DFT results

| Compound | Space group | Case | Theory | Remark | Nuclear quadrupole coupling constant (NQCC) of gallium-69 [MHz] | net spin within the atom's Voronoi cell [electrons] |
|---|---|---|---|---|---|---|
| α-GaN | - | Ni_Ga center, charge 0, spin 3/2, about C3v symmetry, nucleus: Ga with 4 N at 1.94 to 1.95 Å, 3.18 Å from the atom with the most spin, mean of 6 alike | PBEsol on HSE06 geometries | - | -1.85 | 0.008 |
| InGaZnO4 | P2/m | Al on Ga's site next to a vacancy of Zn, Ga and Zn ordered in rows, charge -1, spin 1/2, about C1 symmetry, nucleus: Ga with 4 O at 1.83 to 1.89 Å, 2.39 Å from the atom with the most spin | r²SCAN on HSE06 geometries | this charge is never the stable one | -19.1 | -0.006 |
| β-Ga2O3 | C2/m | Vac_Ga–Ge_Ga, charge -1, spin 1/2, on the Ga site with 4 O at a mean 1.84 Å and the Ga site with 4 O at a mean 1.84 Å, about Cs symmetry, nucleus: Ga with 6 O at 1.91 to 2.12 Å, 2.01 Å from the atom with the most spin | PBEsol on HSE06 geometries | this charge is never the stable one | 13.1 | -0.005 |